Computed values

Within PBE0-D3(BJ)//ωB97X-D3(BJ), the gas-phase dissociation Ta(NtBu)(NEtMe)3 → Ta(NEtMe)3 + NtBu (remark: not checked against measurements) is found to have a BDE at 0 K of 6.19 eV.

Within r2SCAN-D4//ωB97X-D3(BJ), the gas-phase dissociation HfCp(OMe) → Hf(OMe) + Cp (remark: not checked against measurements) is found to have a BDE at 0 K of 4.29 eV.

Within PBE0-D3(BJ)//ωB97X-D3(BJ), the gas-phase dissociation InFBr → InBr + F (remark: not checked against measurements) is found to have a BDE at 0 K of 2.73 eV.

Within ωB97M-V//ωB97X-D3(BJ), F atom loss from gaseous BF(NH3) to form B(NH3) (remark: not checked against measurements) is found to have a BDE at 0 K of 7.39 eV.